Calculated properties

Calculations on interstitial Al (Al_i) in hexagonal lanthanum sesquioxide (space group No. 164) with r2SCAN with HSE06 band edges (remark: a lower state may be missing; a charge may not be stable) yield a zero-phonon line (ZPL) for hole capture at q = 0 of 4.69 eV, a relaxation energy E_rel (hole capture, initial charge 0) of 0.88 eV, an average phonon energy for hole capture in charge state 0 of 45 meV, a lower limit on the Huang–Rhys factor for hole capture by a center of charge 0 of 19.7, a crossing-point barrier for nonradiative multiphonon hole capture by the center in charge state 0 of 4.09 eV and an emission bandwidth at 300 K for hole capture by a center of charge 0 of 0.56 eV.